First-principles data

With DFT-r2SCAN, we obtain for CsCuGaF₆ [#74] an energy above hull (E_hull) of 0.0 meV per atom, a cohesive energy of 4.06 eV per atom and a D_calc of 4.63 g/cc.
With DFT-r2SCAN, we obtain for La₂Mg [#139] a La 5d partial density of states at the Fermi level per eV per La atom of 0.75 and a La 4f partial density of states at the Fermi level per eV per La atom of 0.080.
With r2SCAN+rVV10, we obtain for Cs₂Ag₂Ni(SCN)₆·2H₂O [#14] an incompressibility of 16 GPa.
Calculations on Ti₂Al [#63] with DFT-r2SCAN yield a nearest-neighbour bond length d(Ti–Al) of 2.77 Å and a minimum Ti–Ti interatomic distance of 2.82 Å.
Calculations on KTlBaCl6 [P-31c] with r2SCAN+rVV10 yield a formation energy per atom of -1.9 eV per atom.
Calculations on Mg₃Zn₃Ga [#12] with DFT-r2SCAN yield a formation energy per atom of -0.1 eV per atom.
Calculations on RbPbIrCl6 [P-31c] with r2SCAN+rVV10 yield an Ir 5d-band center vs. VBM (occupied states) of -2.30 eV, an occupation n_3p per Cl atom of 5.4 and a Cl 3p-band center vs. VBM (occupied states) of -3.16 eV.
Calculations on Nb3Au [P4/mmm] with DFT-r2SCAN yield a formation energy per atom of -0.1 eV per atom.
With DFT-r2SCAN, we obtain for Hf₄GaC₂P [#187] a DOS(EF) of 0.31 per eV per atom.
Calculations on HgIr₂O₆ [#12] with DFT-r2SCAN yield a nearest-neighbour bond length d(Ir–O) of 1.93 Å and a nearest-neighbour bond length d(Hg–O) of 2.23 Å.
With r2SCAN shifted to the HSE06 gap, we obtain for CsBaPaO4 [I4mm] an energy at which direct absorption first reaches 1 per micrometre of 5.34 eV, a calculated energy difference ΔE (absorption onset minus band gap) of 0.29 eV, an energy at which direct absorption first reaches 10 per micrometre of 6.06 eV, a direct-transition absorption coefficient α(589 nm) of 0.00 per μm and an ideal solar cell efficiency for a 0.5 μm thick absorber with direct absorption only of 0.0 %.
With r2SCAN+rVV10, we obtain for Ac₂GeI₂ [#164] a volume per atom of 41 Å³/atom.
Calculations on YZrRuIr [#216] with DFT-r2SCAN yield an unscreened Drude ħω_p of 3.60 eV, a position of the lowest plasmon resonance of 10.99 eV, a negative of the ratio of the real to the imaginary part of the permittivity at 633 nm of 0.16, an opaque-surface solar absorptance α_sol of 42 %, a T_lum (film thickness 10 nm) of 32 % and a mean interband ε″ (800–2500 nm) of 47.
With r2SCAN+rVV10, we obtain for C4H8CdO6 [P21/c] an effective mass of holes at 4° to the c-axis of 3.5 m_0, a mh* along b of 8.1 m_0 and an effective mass of holes at 4° to the bc-plane normal of 16 m_0.
With DFT-r2SCAN, we obtain for PdGa₄ [#114] an average net Bader charge per Pd atom of -0.70 e and an average net Bader charge per Ga atom of 0.18 e.
Calculations on Bi₂CmO₄Br [#123] with DFT-r2SCAN yield a conduction-band effective mass of 0.28 m_0.